Calculated properties

At the DFT-r2SCAN level, Ir3Te4S2 in C2/m shows an elastic constant (C46) of 7.2 GPa.

According to DFT-r2SCAN, LaZnAl3 in #107 has an elastic constant (C11) of 131 GPa, an elastic constant (C12) of 41.3 GPa, an elastic constant (C13) of 52.4 GPa, an elastic constant (C33) of 141 GPa, an elastic constant (C44) of 60.1 GPa and an elastic constant (C66) of 58.3 GPa.

At the DFT-r2SCAN level, Ba8CuSi16 in #6 shows an elastic constant (C46) of 1.0 GPa.

According to DFT-r2SCAN, La4PtGa3 in Pmm2 has an elastic constant (C11) of 80.9 GPa, an elastic constant (C12) of 36.7 GPa, an elastic constant (C13) of 43.8 GPa, an elastic constant (C22) of 82.6 GPa, an elastic constant (C23) of 52.7 GPa and an elastic constant (C33) of 91.3 GPa.

According to DFT-r2SCAN, Sr2LaIrO6 in #148 has an elastic constant (C15) of 2.0 GPa.

At the r2SCAN+rVV10 level, Cs4CuAgAs2 in #12 shows an elastic constant (C44) of 5.4 GPa, an elastic constant (C55) of 18.2 GPa, an elastic constant (C66) of 1.3 GPa, an elastic constant (C15) of 0.8 GPa, an elastic constant (C25) of 0.0 GPa and an elastic constant (C35) of -1.8 GPa.

At the DFT-r2SCAN level, Y3Mn2Ni7 in #166 shows an elastic constant (C11) of 203 GPa, an elastic constant (C12) of 76.9 GPa, an elastic constant (C13) of 85.3 GPa, an elastic constant (C33) of 232 GPa, an elastic constant (C44) of 47.5 GPa and an elastic constant (C14) of 8.9 GPa.

According to DFT-r2SCAN, Mg3IrPd2Sn3 in #189 has an elastic constant (C11) of 154 GPa, an elastic constant (C12) of 94.6 GPa, an elastic constant (C13) of 70.7 GPa, an elastic constant (C33) of 112 GPa and an elastic constant (C44) of 13.5 GPa.

According to DFT-r2SCAN, ScCu2Zn2Ga2 in #12 has an elastic constant (C11) of 168 GPa, an elastic constant (C12) of 73.7 GPa, an elastic constant (C13) of 69.8 GPa, an elastic constant (C22) of 157 GPa, an elastic constant (C23) of 73.7 GPa and an elastic constant (C33) of 118 GPa.

At the r2SCAN+rVV10 level, La2GeAs in #63 shows an elastic constant (C44) of 23.3 GPa, an elastic constant (C55) of 76.2 GPa and an elastic constant (C66) of 31.9 GPa.

According to DFT-r2SCAN, Cu2Mg7O9 in P-1 has an elastic constant (C45) of 13.6 GPa, an elastic constant (C46) of -8.3 GPa and an elastic constant (C56) of 18.3 GPa.

According to r2SCAN+rVV10, La4GeTe3 in #65 has an elastic constant (C11) of 99.3 GPa, an elastic constant (C12) of 16.2 GPa, an elastic constant (C13) of 61.7 GPa, an elastic constant (C22) of 146 GPa, an elastic constant (C23) of 15.2 GPa and an elastic constant (C33) of 102 GPa.

At the DFT-r2SCAN level, SrYSn6 in P4/mmm shows an elastic constant (C11) of 75.4 GPa, an elastic constant (C12) of 41.3 GPa, an elastic constant (C13) of 42.1 GPa, an elastic constant (C33) of 80.5 GPa, an elastic constant (C44) of 33.7 GPa and an elastic constant (C66) of 26.9 GPa.

At the r2SCAN+rVV10 level, AgBi2F12 in #2 shows an elastic constant (C11) of 34.4 GPa, an elastic constant (C12) of 11.1 GPa, an elastic constant (C13) of 16.7 GPa, an elastic constant (C22) of 50.2 GPa, an elastic constant (C23) of 20.2 GPa and an elastic constant (C33) of 42.4 GPa.

According to DFT-r2SCAN, Y4ScZn5 in #123 has an elastic constant (C11) of 102 GPa, an elastic constant (C12) of 50.7 GPa, an elastic constant (C13) of 50.8 GPa, an elastic constant (C33) of 108 GPa, an elastic constant (C44) of 52.4 GPa and an elastic constant (C66) of 53.5 GPa.

At the r2SCAN+rVV10 level, C4H10CaN8O6 in #2 shows an elastic constant (C24) of -8.4 GPa, an elastic constant (C25) of 0.5 GPa, an elastic constant (C26) of -23.8 GPa, an elastic constant (C34) of -20.5 GPa, an elastic constant (C35) of -7.6 GPa and an elastic constant (C36) of -4.7 GPa.